Computed values

PET-MAD corrected by r2SCAN run on HfGeO4 (I41/amd), temperature: 1200 finished: spread in axial thermal expansivity (largest minus smallest) from 300 to 1200 K, by molecular dynamics with an interatomic potential corrected by density functional theory = 3.8 10⁻⁶/K, magnitude of the mean linear thermal expansion coefficient from 300 to 1200 K = 5.21 10⁻⁶/K
PET-OMat corrected by r2SCAN run on hexagonal BaTcO3 finished: spread in axial thermal expansivity (largest minus smallest) from 300 to 1200 K, by molecular dynamics with an interatomic potential corrected by density functional theory = 1.5 10⁻⁶/K, magnitude of the mean linear thermal expansion coefficient from 300 to 1200 K = 10.6 10⁻⁶/K